- bare Al(111), C atom (in C8H13Pt; bonded to 3 C and Pt) of the adsorbed product of the step Pt(MeCp)Me3 → Pt(MeCp)Me2* + Me*, coverage 0.91 per nm²: r2SCAN+rVV10 (remark: the product may have lower forms) shortest bond length C-C 1.42 Å, longest bond length C-C 1.49 Å, bond length C-Pt 2.38 Å, height above the adsorbate-free surface's top heavy atom 4.5 Å
- diamond(100)-(2×1), with one H on each dimer atom, surface C atom (bonded to 3 C, and to O of the adsorbate; level with the adsorbate-free surface's top heavy atom) beside reacted atomic O (turned into OH (with H from the slab, on C)), adsorbate coverage of 0.99 per nm²: r2SCAN+rVV10 (remark: other products may be lower) shortest bond length C-C 1.54 Å, longest bond length C-C 1.63 Å, bond length C-O (to the adsorbate) 1.42 Å